Q: What does a collision-limit estimate on PBE0-D3(BJ) give for the gas-phase reaction [Cd(NH2)2]2 → 2 Cd(NH2)2 (remark: not checked against measurements)?
A: The log10 of an upper bound on the high-pressure rate constant in s⁻¹ (200 °C) is 5.7, the log10 of an upper bound on the high-pressure rate constant in s⁻¹ (300 °C) is 8.0 and the log10 of an upper bound on the high-pressure rate constant in s⁻¹ (400 °C) is 9.6.

Task: estimate the PBE0-D3(BJ) result for gaseous In(MeCp).
Answer: shortest In-C distance (centre to ligand) 2.600 Å, longest In-C distance (centre to ligand) 2.630 Å, intrinsic atomic orbital charge on the central In 0.35 e and Bader charge on the central In 0.53 e

Task: estimate the ωB97X-D3(BJ) result for the SiH4 + O → SiH3 + OH abstraction transition state in the gas phase (triplet pathway) (remark: a structure keeps a stray imaginary mode).
Answer: magnitude of the imaginary frequency 554 cm-1, Si-O distance (additional bond between the two reactants) 3.00 Å, Si-O Mayer bond order (additional bond between the two reactants) 0.13, total Hirshfeld charge on the first reactant's atoms 0.11 e and net spin population on the first reactant's atoms 0.37

Q: What does r²SCAN+rVV10 give for the reaction RuO3(OH)* + H2 → (RuO3(OH)·H2)* (with its H-H bond parted) on amorphous HfO2 with 6.7 OH per nm², carrying the product of O-H* + RuO4 → O-RuO3(OH)* (surface cell area 1.19 nm²) (remark: one patch of a glass that a learned potential made)?
A: The H-O distance at the transition state (a bond that the reaction forms, shorter of two) is 1.73 Å, the H-O distance at the transition state (a bond that the reaction forms, longer of two) is 1.80 Å, the H-H distance at the transition state (a bond that the reaction breaks) is 0.79 Å, the lower bound on the transition state's imaginary frequency is 450 cm-1 and the zero-point correction to the transition-state energy (relative to the separated reactants) is 0.09 eV.

Q: What does rev-vdW-DF2 give for a pseudomorphic W film on monolayer WSe2 (remark: the same calculation in r2SCAN+rVV10 missed its lab check on wetting; a form with a torn or sheared substrate is lower)?
A: The energy per atom to add monolayer 1 from the unstrained bulk metal (negative if it wets) is 4.48 eV, the energy per atom to add monolayer 2 from the unstrained bulk metal is -1.03 eV, the change in surface energy from the first monolayer, against the bulk metal is 7.60 J/m² and the binding energy per atom of the first monolayer against free atoms (positive if bound) is 4.25 eV.

Task: estimate the PBEsol on HSE06 geometries result for Cu in an interstitial position paired with a substitutional Zn dopant in Si (charge +1, spin 1, about C3v symmetry, nucleus: Cu with 1 Zn at 2.34 Å and 6 Si at 2.55 to 2.58 Å, part of the defect, 2.58 Å from the atom with the most spin) (remark: the ground state is unsure; probably depends on the cell's size).
Answer: net spin on the atom (in its Voronoi cell) 0.078 electrons

Q: What does r²SCAN give for the Ni vacancy at the antiphase boundary on (112) in NiAl (Pm-3m) (with a shift of 1/2[11-1]) (remark: not checked against measurements)?
A: The segregation energy (on the site nearest the fault plane, negative if bound) is 0.251 eV and the segregation energy (on the lowest site near the fault, negative if bound) is -0.133 eV.

Task: estimate the GGA-PBEsol result for wurtzite AlN containing 25 at.% ytterbium relative to total cations (no applied stress, one quasirandom Al36Yb12N48 supercell, single-domain homogeneous reversal by way of the h-BN-type structure) (remark: not checked against measurements).
Answer: switching barrier 164.4 meV per formula unit, energy of the reversed state relative to the start, with the dopants left in place 7.8 meV per formula unit and spontaneous polarization (half the charge switched along c) 113.0 μC/cm²

Task: estimate the one-shot HSE06 on r²SCAN+rVV10 orbitals and geometries result for a t-HfO2 (101) slab in vacuum (P42/nmc, 6 cation layers) (indexing cell: 3.6 × 3.6 × 5.2 Å, surfaces: bare, defects per 45 Å² cell: 2 In_Hf and 1 V_O, dopant position: outermost cation layer) (remark: not checked against measurements; includes the doped film's leaving its phase).
Answer: solution energy (taking up bixbyite In2O3 and giving off monoclinic HfO2) -0.672 eV per In

Task: estimate the ωB97X-D3(BJ) result for the bimolecular gas-phase exchange ScCl3 + SiH(CH3)3 → ScHCl2 + SiCl(CH3)3.
Answer: reaction entropy at 298 K and 1 bar 10.1 J/(mol K) and zero-point contribution to the reaction enthalpy -7.0 kJ/mol

Q: What does r²SCAN on HSE06 geometries give for Sn on Ga's site next to interstitial F in InGaZnO4 (P2/m) (Ga and Zn ordered in rows, charge +1, spin 1/2, about Cs symmetry)?
A: The net spin on all the F atoms is 0.02 electrons, the net spin on all the Ga atoms is -0.02 electrons, the net spin on all the In atoms is 0.00 electrons, the net spin on all the O atoms is 0.97 electrons, the net spin on all the Sn atoms is 0.00 electrons and the net spin on all the Zn atoms is 0.02 electrons.

Task: estimate the r²SCAN+rVV10 result for isolated Au atom on substrate-free 1H-MoS2 single layer with two side-by-side through-thickness S divacancies (remark: not checked against measurements; leaving the opening costs more).
Answer: barrier to pass through the sheet from where it lands 2.31 eV

Q: What does ωB97M-V/SMD//B3LYP-D4 give for the aqueous cleavage of the Ge-H bond of GeH(GeH3)2-H (a cluster model of germanium) by HF with HCl (3 further explicit waters, etchant at 1 mol/L, its parts already together, direct path with no adduct) (remark: this method missed its lab check)?
A: The Gibbs energy of the reactant complex relative to the separated reactants (25 °C) is 31.8 kJ/mol, the Gibbs energy of the transition state relative to the separated reactants (Ge-F forms, Ge-H breaks and 3 H transfers, 25 °C) is 120.6 kJ/mol and the Gibbs energy of the product complex relative to the separated reactants (25 °C) is 13.6 kJ/mol.

Q: What does HSE give for one extra H2O molecule (intact or dissociated into two OH groups) in amorphous In-Ga-Zn-O (In:Ga:Zn = 1:3:2) (at a site beside a void where it rests at charge 0 as two hydroxyls, with O bonded to Ga at 1.86 Å, Zn at 1.94 Å, and O bonded to Ga at 1.87 Å) (remark: a learned potential made the glass; not checked against measurements, and a related check on crystals missed; one site in one model)?
A: The energy as two hydroxyls less that as the whole molecule is -0.47 eV.

Task: estimate the r²SCAN+rVV10 result for tetragonal (P42/nmc) Hf0.5Zr0.5O2 with Ge on 3.12% of the cation sites and Ti on 3.12% of the cation sites (stress-free, one quasi-random Hf15Zr15GeTiO64 cell).
Answer: effective coordination number of Ti 4.6, mean bond length of Ti 1.915 Å, effective coordination number of O 3.1 and mean bond length of O 2.107 Å

Task: estimate the r²SCAN+rVV10 result for the reaction O-H* + SiH2I2 → O-SiHI2* + H2 (first ligand exchange) on α-cristobalite SiO2(101) at a hydroxyl coverage of 4.9 nm⁻² (one OH per silanol Si) (cell area 1.63 nm²).
Answer: highest occupied level of the slab (after the step, with any gaseous product gone, relative to vacuum) -7.06 eV, lowest unoccupied level of the slab (after the step, with any gaseous product gone, relative to vacuum) -2.13 eV and change in the cell's outward dipole (after the step, with any gaseous product gone, from the surface before the step) 0.20 e Å

Q: What does harmonic transition-state theory on optB88-vdW//rev-vdW-DF2 give for the reaction CH2CH(CH2)O* → CH2CH(CH)O* + H* on Rh(211) (remark: the same calculation in rev-vdW-DF2 missed its lab check on barriers)?
A: The log10 of the forward rate constant in s⁻¹ (200 °C) is 9.8, the log10 of the forward rate constant in s⁻¹ (300 °C) is 10.3, the log10 of the forward rate constant in s⁻¹ (400 °C) is 10.7 and the log10 of the backward rate constant in s⁻¹ (300 °C, per site at unit coverages) is 6.8.

Task: estimate the GGA-PBEsol result for Sb substituting for Si at the (101) twin boundary in C54 TiSi2 (one solute atom per 0.80 nm², with a the shortest axis and c the longest) (remark: not checked against measurements).
Answer: segregation energy from a substitutional site in bulk TiSi2 (negative if bound) (most stable site) 0.28 eV

Task: estimate the LAK on r²SCAN geometries result for an In atom (bonded to 6 O; 2.83 Å from the defect) at interstitial H (charge -1; as a hydroxyl; nearest metals Ga at 2.5 Å, In at 2.6 Å, Ga at 2.6 Å, In at 2.8 Å and Ga at 2.9 Å) in In-Ga-O in the amorphous phase (In:Ga at. ratio 1:2) (remark: such values missed their lab check, which had only other elements; a learned potential made the glass; metals trap two of the electrons, and in HSE06 such forms are almost never as stable as charge +1; includes a lasting rearrangement of the glass).
Answer: quadrupole coupling C_Q of ¹¹⁵In 129 MHz

Task: estimate the rev-vdW-DF2 result for SiF3 adsorbed on the bare (111) facet of Cu (intact molecule, surface coverage 1.14 nm^-2) (remark: the same calculation in r2SCAN+rVV10 missed its lab check).
Answer: adsorption energy (negative if bound) -2.26 eV

Task: estimate the HSE06 on r²SCAN+rVV10 geometries result for polar orthorhombic (Pca21) Hf0.5Zr0.5O2 with Al on 6.25% of the cation sites and compensating vacancies on 1.56% of the O sites (clamped to the polar phase's (001) plane at -1% biaxial strain, in its own lowest orientation, one quasi-random Hf15Zr15Al2O63 cell) (remark: not checked against measurements).
Answer: highest filled level relative to the polar Pca21 film's (aligned at the anions) 0.00 eV and lowest empty level relative to the polar Pca21 film's (aligned at the anions) 0.00 eV

Q: What does r²SCAN + Boltzmann transport give for fluorite AuAl2(110) under a thin melt-quenched SiO2 layer (layer loading 39 atoms per square nanometre, mean of 2 model structures, 153 Å² cell in plane) (remark: this method missed its lab check on pure metals; a learned potential made the layer; the bare face reconstructs in this cell)?
A: The diffuseness 1 - p of electron scattering (share of drift momentum lost, 0 if specular) is 0.827, the added resistivity times thickness per surface of a thick film (averaged over current directions) is 14.69 μΩ cm nm, the added resistivity times thickness per surface of a thick film (current along [1-10]) is 14.87 μΩ cm nm and the added resistivity times thickness per surface of a thick film (current along [001]) is 14.51 μΩ cm nm.

Task: estimate the a collision-limit estimate on ωB97M-V//PBE0-D3(BJ) result for the gas-phase reaction GeF4(OMe2) → GeF4 + Me2O (remark: not checked against measurements).
Answer: log10 of an upper bound on the high-pressure rate constant in s⁻¹ (200 °C) 12.5

Q: What does collision theory for hard spheres 5 Å across give for Rh(acac)(CO) + HI → RhH(acac)I(CO) (gas-phase oxidative addition) (acac: acetylacetonate) (remark: not checked against measurements; no saddle was found, and the real rate may be far lower; may be far slower at low pressure)?
A: The log10 of an upper bound on the rate constant in cm³ molecule⁻¹ s⁻¹ (100 °C, high-pressure limit) is -9.6, the log10 of an upper bound on the rate constant in cm³ molecule⁻¹ s⁻¹ (200 °C, high-pressure limit) is -9.6, the log10 of an upper bound on the rate constant in cm³ molecule⁻¹ s⁻¹ (300 °C, high-pressure limit) is -9.5 and the log10 of an upper bound on the rate constant in cm³ molecule⁻¹ s⁻¹ (400 °C, high-pressure limit) is -9.5.